Crystal, System, Method, Remark, "Core-level Co 2p3/2 binding energy (from the Fermi level, calibrated to one measured line) [eV]"
bare Co(0001), "surface Co atom (bonded to 9 Co, and to Mo of the adsorbate; 0.1 Å below the adsorbate-free surface's top heavy atom) beside the adsorbed product of the step MoO2Cl2 → MoOCl2* + O*, coverage 1.19 per nm²", RPBE ΔSCF on r2SCAN+rVV10 geometries, "its lab check passed, but had no case like this; its calibration, in a metal, may not carry over; the product may have lower forms; about the mean of a spin-split line", 778.63
uncovered (111) face of CoSi2 with a terminal silicon–cobalt–silicon trilayer, "surface Co atom (bonded to 5 Si, and to O of the adsorbate; 0.5 Å below the adsorbate-free surface's top heavy atom) beside reacted O3 (split into 2 × O (on Si) and O (on Co and Si)), coverage 0.91 per nm²", PBEsol ΔSCF on r2SCAN+rVV10 geometries, "its lab check passed, but had no case like this; its calibration, in a metal, may not carry over; other products may be lower", 778.16